{"formula": "AlSi7C8", "sg": "F-43m", "case": "(110) surface", "xc": "r²SCAN", "workfunction [eV]": 5.12}
{"formula": "(10-1)-oriented MnB₄ surface", "sg": "P2₁/c", "case": "no spin", "xc": "LDA", "workfunction [eV]": 5.05}
{"formula": "Mg2TiB6", "sg": "Pbam", "case": "(231) surface", "xc": "r²SCAN", "workfunction [eV]": 3.89}
{"formula": "6H-BaRuO3", "sg": "P63/mmc", "case": "(11-22) surface", "xc": "r²SCAN", "workfunction [eV]": 4.25}
{"formula": "(51-2)-oriented V₃W₆Mo₂ surface", "sg": "C2/m", "xc": "r²SCAN", "workfunction [eV]": 4.16}
{"formula": "(100)-oriented VW₄Mo₄ surface", "sg": "Fmmm", "xc": "r²SCAN", "workfunction [eV]": 4.67}
{"formula": "Lu2CN", "sg": "P4/mmm", "case": "(110) surface", "xc": "r²SCAN", "workfunction [eV]": 3.83}
{"formula": "(221)-oriented InPb₂Bi surface", "sg": "P4/mmm", "xc": "r²SCAN+rVV10", "workfunction [eV]": 3.97}